DFT results

* CaPtO3 [Cmcm], (001) surface, ending in CaO over O, from the bulk band edges: DFT-r2SCAN ionisation energy 4.01 eV
* (310) Cu2 S1 Se2 Si1 surface [No. 36], top layer Se (out of SiSe$_2$S), then Cu, SiSeS (out of SiSe$_2$S) and Cu, from the bulk band edges: DFT-HSE06 ionisation energy 5.66 eV
* (10-11) Ba1 S1 Se1 Sr1 surface [No. 160], top layer half a plane of Ba, then S, from the bulk band edges: r²SCAN+rVV10 ionisation energy 3.73 eV
* (310) Ag1 O7 Se2 Ta1 surface [No. 63], top layer OSe (out of O$_2$Se), then 2 O, half a plane of Ag, Se, 2 O, O (out of O$_2$Se) and Ta$_2$O$_2$, from the bulk band edges: DFT-HSE06 ionisation energy 6.27 eV